V4MoAl (P4/mmm) / LDA / average volume per atom: 13.3 A^3/atom
rock-salt MgSe (Fm-3m) / PBEsol on HSE06 bands+SOC / orientation-averaged electron mobility at 300 K: 140.9 cm² V⁻¹ s⁻¹ / average electron mobility in the strained plane at 300 K: 140.9 cm² V⁻¹ s⁻¹ / electron mobility μ_e normal to the strain plane at 300 K: 140.9 cm² V⁻¹ s⁻¹ / p-type carrier mobility at 300 K (orientational average): 22.71 cm² V⁻¹ s⁻¹ / ⟨μ_h⟩ in the strained plane (300 K): 22.71 cm² V⁻¹ s⁻¹ / μ_h,⊥ (⊥ to strained plane, T = 300 K): 22.71 cm² V⁻¹ s⁻¹
MoPdZn2 (P4/mmm) / OFR2 / DOS near E_F (about ±0.2 eV): 0.494 states/eV per atom / mean Fermi speed: 5.567 10⁵ m/s
PtAlGe (F-43m), on the lattice of PtAlSn / HSE / DOS near E_F (about ±0.2 eV): 0.309 states/eV per atom / mean Fermi speed: 10.11 10⁵ m/s
LaMg2Ag4 (I4/mmm) / r²SCAN / ρ(300 K): 19.6 μΩ·cm
B3AlP2As2 (R3m) / LDA (remark: doubtful: it includes the strain energy of another functional's geometry) / formation energy per atom: -0.07 eV/atom
Zr2SiGeO8 (I-4m2), +2% biaxial strain in the (110) plane / GGA-PBEsol (remark: without LO-TO splitting) / highest Γ-point phonon frequency: 927 cm⁻¹
ZrNb2 (Cmcm) / PET-MAD-S 1.6 (machine-learned potential) / lowest zone-centre optic mode frequency (negative when imaginary): 62.34 cm⁻¹